Calculated properties

Task: estimate the DFT-PBEsol result for the step running along the [010] direction on the (100) facet of cubic platinum (Pt) [Fm-3m] (unreconstructed, one layer high, from the vicinal (501) surface with terraces 9.8 Å wide, mean over the Pt atoms with 8 neighbours within 3.32 Å).
Answer: z − z_bulk (z along the outward normal of the vicinal surface) -0.08 Å, average bond length change relative to bulk -1.2 % and centre of gravity of the occupied d states referenced to the Fermi energy -2.65 eV

Task: estimate the DFT-r2SCAN result for the (10-10) facet of hexagonal zirconium diboride (ZrB2) [P6/mmm] (AlB2-type structure, 16.5 Å slab, relaxed in the 1×1 cell, cut between atomic planes 0.91 Å apart, with B outermost on one side and Zr on the other, on the side cut with B outermost, for the B atom 0.52 Å below the outermost atom) (remark: r2SCAN probably overstates the clean faces' magnetism).
Answer: vertical shift from the bulk lattice site (positive towards the vacuum) 0.08 Å, in-plane displacement from the bulk position 0.00 Å, net Bader charge -0.06 e and minimum B-B distance 1.668 Å

Q: What does DFT-r2SCAN give for the (01-12) facet of trigonal Pd2Al3 [P-3m1] (D513 structure, 16.9 Å slab, relaxed in the 1×1 cell, cut between atomic planes 1.93 Å apart, with Pd and Al outermost on both sides, for the Al atom 0.39 Å below the outermost atom) (remark: the indices depend on the axes' setting, which may be turned 180° about c from the usual one)?
A: The vertical shift from the bulk lattice site (positive towards the vacuum) is -0.16 Å, the in-plane displacement from the bulk position is 0.27 Å, the net Bader charge is 1.37 e and the closest Al-Pd contact is 2.531 Å.

Q: What does DFT-PBEsol give for a kink in the [1-10]-oriented step on the (110) surface of cubic metallic rhodium (Rh) [Fm-3m] (unreconstructed, from the vicinal (15 17 -3) surface with kinks 8.0 Å apart and terraces 10.1 Å wide, for the Rh atom with 8 neighbours within 3.20 Å)?
A: The z − z_bulk (z along the outward normal of the vicinal surface) is -0.07 Å, the average bond length change relative to bulk is -1.3 % and the centre of gravity of the occupied d states referenced to the Fermi energy is -2.50 eV.